Calculated properties

When TaTi2C3 [P-3m1] is calculated with r2SCAN, the volume is 10.5 Å³/atom. When CuPt-ordered GaAs0.5P0.5 is calculated with the study of doping limits (r2SCAN+rVV10, against HSE06's band edges), the n-type doping limit below the conduction-band bottom is 0.10 eV, the p-type doping limit above the valence-band top is -0.82 eV and the higher doping limit is 0.10 eV. When ZrPt7Na16H16F64 [C2/m] is calculated with r2SCAN, the net magnetic moment is 0.00 μB/atom. We ran r2SCAN, with faces that a learned potential relaxed and DFT didn't on MnAu3I6O18 [P-1] and found that its formation energy of a 5 nm particle, from slabs that a learned potential relaxed and DFT didn't is -0.256 eV per atom. When Cd3Mo(H2PO3)8·4H2O [P1] is calculated with r2SCAN+rVV10, the volume is 10.2 Å³/atom. When Pb2Rb2Te3 [C2/c] is calculated with r2SCAN+rVV10, the shear modulus is 9 GPa and the Young's modulus is 23 GPa. When a (041) slab of ReUB4 [Pbam] is calculated with r2SCAN+rVV10, the surface energy is 2.85 J/m2. We ran r2SCAN on Ti3Y2O9 [Pmc2_1] and found that its volume is 11.7 Å³/atom. We ran r2SCAN on HfMgBi2O6 [R3] and found that its density is 8.78 g/cm³ and its cohesive energy is 5.31 eV/atom. When ZnNi4La2Ge3 [P-4m2] is calculated with r2SCAN, the net magnetic moment is 0.00 μB/atom. We ran HSE06+D3 on Pd8GeSe15O40 [P1] and found that its volume is 14.2 Å³/atom. When HgSrGe [P6_3mc] is calculated with r2SCAN, the net magnetic moment is 0.00 μB/atom. When ordered HgSn0.5Si0.5P2 [I-4] is calculated with r2SCAN+rVV10, the bulk modulus is 77 GPa. We ran r2SCAN on the (11-2) surface of Fe6Ga2Al [C2/m] and found that its surface energy is 1.85 J/m2. We ran PBE0 on Ba3La8PtF32 [P1] and found that its net magnetic moment is 0.00 μB/atom. When AlYC [Cmcm] is calculated with vdW-DF3-opt2, the volume is 17.6 Å³/atom. When Ga3Ca3Si2 [Cmcm] is calculated with r2SCAN, the volume is 21.8 Å³/atom. When a (100) slab of CuAu-ordered In0.5Ga0.5Sb is calculated with r2SCAN+rVV10, the surface energy is 0.60 J/m2. We ran r2SCAN+rVV10 on Sc2Pd [Fd-3m] and found that its formation energy is -0.66 eV/atom. When AlAgP2S6 [C2] is calculated with r2SCAN+rVV10, the net magnetic moment is 0.00 μB/atom. We ran r2SCAN on LiPd4Au4 [I4/mmm] and found that its volume is 15.8 Å³/atom. We ran r2SCAN on a (10-17) slab of Ta2Hf2C3 [R-3m] (remark: on (10−17), with the saddle 0.61 eV below the gas) and found that its barrier to splitting gaseous H2O in r2SCAN is 0.00 eV. We ran r2SCAN+rVV10 on ordered CdGeSb1.5P0.5 [C2] and found that its bulk modulus is 54 GPa. When MgMoN2 [P63/mmc] is calculated with HSE06, the calculated least direct gap is 2.38 eV.